hydrogenated amorphous silicon carbide (a-SiC:H, 42 at.% H, Si40C44H60 cell), one CO molecule, at one cell's lowest site, centred 2.84 Å from the nearest atom of the undisturbed glass, closest contact O to H 2.60 Å by r2SCAN+rVV10 (remark: not checked against measurements; the glass is a bond-switching model; for the intact gas, which may also react with the glass) => ΔE_sol (free gas → dissolved state, negative if exothermic) -0.35 eV, ZPE term in the dissolution energy 0.02 eV
gaseous WF(OH)5 by PBE0-D3(BJ) => central-atom-to-ligand W-F distance 1.899 angstrom, smallest W-O interatomic distance, central atom to ligand 1.857 angstrom, upper end of the range of central W to ligand O distances 1.927 angstrom, intrinsic atomic orbital charge on the central W 2.17 e, net Bader charge on the W center 3.30 e
reaction MgCl(NCO)(g) + e⁻ → Mg(NCO)⁺(g) + Cl(g) + 2e⁻ by B2GP-PLYP-D3(BJ)//ωB97X-D3(BJ) (remark: not checked against measurements) => 0 K thermochemical threshold energy 12.50 eV
monoclinic HfO2, Au_Hf center, charge 0, spin 1/2, about C1 symmetry, nucleus: O with 2 Hf at 2.07 to 2.10 Å and 1 O at 2.36 Å, with the most spin by DD-PBE0 on HSE06 geometries (remark: this charge is never the stable one) => ¹⁷O isotropic hyperfine coupling constant -43.1 MHz, b(¹⁷O) in A∥ = a + 2b -117 MHz, ¹⁷O CQ -13.0 MHz, integrated spin magnetization in the atom's Voronoi volume 0.767 electrons